Simulation summary

the gas-phase dissociation GeMe(NMe2)⁻ → GeMe⁻ + NMe2 / ωB97M-V//ωB97X-D3(BJ) (remark: not checked against measurements) / fragmentation energy at 0 K: 2.57 eV
am-InGaZnO4, Zn atom (bonded to 5 O; to 4 O without the defect; 3.89 Å from the defect) at an O vacancy (charge +2; the missing O was bonded to 2 Ga and 1 Zn; nearest metals Zn at 1.9 Å, Ga at 2.1 Å, Ga at 2.7 Å, In at 3.6 Å and Ga at 3.8 Å) / LAK on r2SCAN geometries (remark: such values missed their lab check; a learned potential made the glass; includes a lasting rearrangement of the glass; the sign means little, as η is near 1) / ⁶⁷Zn quadrupolar coupling constant C_Q: 13.2 MHz
trimethylsiloxy-functionalized α-cristobalite SiO2(101) (2.4 OSiMe3 and 2.4 OH per nm²) with adsorbed GeCl4, undissociated, 0.61 molecules/nm² / RPBE-D3//r2SCAN+rVV10 (remark: not checked against measurements; distant slab atoms move, so it may depend on the cell's size; one of several forms of this termination) / adsorption energy, negative when adsorption is favourable: -0.39 eV
Si, substitutional O atom (OSi), charge -1, C2v symmetry, atom: the defect's O, with 2 Si as neighbours / r2SCAN meta-GGA / largest principal self-force constant with all other atoms frozen: 37.2 eV/Å² / second-largest eigenvalue of the single-atom Hessian (all other atoms frozen): 4.96 eV/Å² / lowest eigenvalue of the single-atom Hessian (all other atoms frozen): 2.35 eV/Å²
bare TiN(100), C atom (bonded to O and Ru, and to Ti of the surface) of intact adsorbed tricarbonyl(1,3-cyclohexadiene)ruthenium, coverage 0.86 per nm² / r2SCAN on r2SCAN+rVV10 geometries / ground-state q_Bader(C): 0.52 e / QTAIM charge of C in the presence of the core hole, including the hole's charge: -0.18 e / adsorbate Bader electron gain in the core-hole state (overstates charge transfer): 1.08
the aqueous cleavage of the Ti-N bond of Ti(OOH)(OH)2-NHTi(OH)3 (a cluster model of titanium nitride in peroxide) by H3PO4, 3 further explicit waters, etchant at 1 mol/L, a path on which the metal first binds the new group / r2SCAN-D4/SMD//B3LYP-D4 (remark: this method missed its lab check; in ωB97M-V/SMD it lies below a neighboring minimum, so is no barrier from that side; includes the metal's uptake of water; the metal may hold too few waters; forms with a further bridge, which can be much lower, were left out) / Gibbs free energy of the second transition state (H transfer) relative to the separated reactants at 25 °C: 6.0 kJ/mol
slab model of the orthorhombic Pca21 HfO2 (111) surface (free-standing, 8 cation layers), P ∥ c, 4 H2O(ads) per face, 45 Å² cell / r2SCAN+rVV10 (remark: not checked against measurements) / average bond distance in metal layer 7 counting from the positively polarised surface: 2.122 angstrom / average bond distance in metal layer 8 counting from the positively polarised surface: 2.125 angstrom
Langmuir–Hinshelwood step Si2H6* + Cl* → SiH3SiH2* + HCl* on the (111) surface of Rh precovered with 4.0 Cl per nm², 1.01 nm² of surface per periodic cell / optB88-vdW//rev-vdW-DF2 (remark: the same calculation in rev-vdW-DF2 missed its lab check on clean surfaces' barriers; an adsorbed state may be short-lived; a bond is so stretched that an adsorbate may be little more than its pieces; the path may rise further; only an estimate, as no saddle converged; further bonds break past the saddle; the top lies below the separated reactants or products) / transition-state energy relative to the separately adsorbed products: 1.77 eV
the gas-phase reaction GaMe2(NEt2) → GaMe2 + NEt2 / ωB97M-V//PBE0-D3(BJ) (remark: not checked against measurements) / bond dissociation energy at 298 K (as an enthalpy): 327.7 kJ/mol / reaction free energy at 298 K and 1 bar: 271 kJ/mol / reaction free energy at 500 K and 1 bar: 232 kJ/mol / reaction free energy at 700 K and 1 bar: 193 kJ/mol
non-crystalline TiO2 with 4.1 surface OH groups per square nanometer, reaction O-H* + Ru(tmm)(CO)3 → O-Ru(CO)3(tmm·H)* (Ru(tmm)(CO)3 = tricarbonyl(trimethylenemethane)ruthenium) at a full inhibitor layer of acetic acid (bound by AcOH + OH* → C2H3O2* + H2O; 4.1 per nm²), less one molecule per cell,, cell footprint 1.46 nm² / ωB97M-V//r2SCAN+rVV10 (remark: not checked against measurements; one patch of a glass that a learned potential made) / transition-state level, with the zero of energy at the separated reactants: 0.46 eV / activation barrier relative to the adsorbed state: 1.28 eV / E(adsorbed products) − E(separated reactants): -1.15 eV
Si at the (10-13)[1-210] symmetric tilt grain boundary in hcp Ru, 1.5 solute atoms per nm² / RPBE (remark: the same calculation in r2SCAN missed its lab check) / solute segregation energy from its most stable site in bulk Ru to the most favourable segregation site (negative for exothermic segregation): -0.66 eV
the gas-phase dissociative ionization e⁻ + InMe3(thf) → InMe3⁺ + THF + 2 e⁻, thf: tetrahydrofuran / r2SCAN-D4//ωB97X-D3(BJ) (remark: not checked against measurements) / thermochemical onset at 0 K: 8.36 eV
gas-phase dissociative ionization e⁻ + SiMe3Et → SiMe3 + C2H5⁺ + 2 e⁻ / B2GP-PLYP-D3(BJ)//ωB97X-D3(BJ) (remark: not checked against measurements) / thermochemical onset at 0 K: 11.77 eV
freestanding 10-cation-layer (010) slab cleaved from bulk C2/m β-Ga2O3, indices for (a, b, c) = (12.2, 3.0, 5.8) Å, 2 NH3(ads) per 69 Å² on each side / r2SCAN on r2SCAN+rVV10 geometries (remark: not checked against measurements; sensitive to the arrangement of H) / absolute difference in E_vac between the top and bottom surfaces: 0.00 eV
clean Mo(110) surface, O atom (bonded to C and Si, and to Mo of the surface) of intact adsorbed SiMe3(OEt), 0.89 nm⁻² coverage / r2SCAN ΔSCF on r2SCAN+rVV10 geometries (remark: not checked against measurements) / core-level O 1s binding-energy shift (relative to O bonded to C and Si in gaseous SiMe3(OEt), after adding the adsorbate-free surface's work function): 0.18 eV / initial-state part of the O 1s shift (relative to O bonded to C and Si in gaseous SiMe3(OEt), after adding the adsorbate-free surface's work function): 2.65 eV / final-state (screening) part of the O 1s shift (relative to O bonded to C and Si in gaseous SiMe3(OEt), after adding the adsorbate-free surface's work function): -2.47 eV
hexagonal La2O3 (P-3m1), vacancy of O, on the O site with 6 La neighbours at a mean 2.73 Å, net spin 0 μB at charge 0 and 1 μB at charge -1 / r2SCAN meta-GGA (remark: one charge is never the lowest (negative U); one charge would lose its carrier to a band; the host also self-traps holes; such energies were too low in their lab check) / vertical PL energy, valence band hole captured by the defect at q = -1: 3.44 eV
single H adatom on 1L-WSe2 / r2SCAN+rVV10 (remark: not checked against measurements) / adatom adsorption energy E_ads (gas-phase atom as zero, negative if bound): -0.928 eV
substrate-free Hf0.5Zr0.5O2 film 4 cation layers thick, cut parallel to the (010) plane of the non-polar Pbcn crystal, indexing cell: 4.9 × 5.7 × 5.2 Å, cation order: alternating Hf/Zr planes, adsorbates: none / HSE06 on r2SCAN+rVV10 geometries (remark: not checked against measurements) / surface energy σ (mean of both faces): 1.30 J/m^2 / ΔE_tot w.r.t. the bulk P21/c phase: 605.8 meV per cation / ΔE_bulk of the parent phase relative to the m-phase (P21/c): 84.1 meV per cation / absolute difference in E_vac between the top and bottom surfaces: 0.16 eV
an adlayer of OH on Si-terminated C54-TiSi2(111), 1.36 nm² cell / r2SCAN+rVV10//rev-vdW-DF2 (remark: not checked against measurements) / mean formation energy per adsorbate at 0.7 per nm², against H2O(g) and H2(g): -0.91 eV
amorphous In-Ga-Zn-O (In:Ga:Zn = 1:4:1), O atom (bonded to 2 In and 2 Ga; 3.78 Å from the defect) at an O vacancy (charge 0; the missing O was bonded to 1 In and 2 Ga; nearest metals Ga at 1.3 Å, Ga at 1.6 Å, In at 2.2 Å, In at 3.4 Å and Ga at 3.4 Å) / r2SCAN meta-GGA (remark: not checked against measurements; a learned potential made the glass; with the core hole its sign may differ) / O 1s binding energy shift in the initial-state approximation, relative to the O mean in the pristine film: 0.23 eV / ΔEB(O 1s, initial state) with respect to the same site in the defect-free cell: -0.12 eV
interstitial H near the interface of nitrided SiO2 on 4H-SiC(11-20), depth of 5.5 Å in amorphous SiO2 from interface 1, 1 O neighbor(s) in charge state +1, 1 Si neighbor(s) in charge state -1 / HSE06 hybrid DFT (remark: one site in one model; a metastable level; its depth differs with its charge; this method missed its lab check; includes rebonding) / ΔQ (0/-1): 6.3 amu^½ Å
clean CoSi2(111) surface with Si–Co–Si trilayer termination, C atom (in CH3; bonded to 3 H, and to Si of the surface) of reacted AlMe2Cl (split into CH3AlCl (on Co and Si) and CH3 (on Si)), 0.91 nm⁻² coverage / PBEsol ΔSCF on r2SCAN+rVV10 geometries (remark: its lab check passed, but had no case like this; other products may be lower) / C 1s core-level binding energy (CLBE, Fermi-level reference, aligned to one measured peak): 283.33 eV
WCl5/monolayer MoS2, freestanding, undissociated, 0.72 molecules/nm² / RPBE-D3//r2SCAN+rVV10 (remark: not checked against measurements) / adsorption energy, negative when adsorption is favourable: -0.55 eV
a free-standing (11-20) film of 10 cation layers cut from wurtzite (P63mc) AlN, in-plane lattice relaxed, with areas as cut, bare / one-shot HSE06 on r2SCAN+rVV10 orbitals and geometries (remark: not checked against measurements) / surface energy σ (mean of both faces): 2.45 J/m^2 / formation energy E_f with respect to bulk wurtzite (P63mc): 408.1 meV per cation